Computed values

Q: What does r2SCAN on r2SCAN+rVV10 geometries give for intact adsorbed SiH2(NMe2)2 on Ir(111), with a quarter layer of O in fcc hollows (2×2) (coverage 0.98 per nm²) (remark: at best metastable, as a reacted form is lower)?
A: The work function after adsorption is 4.26 eV.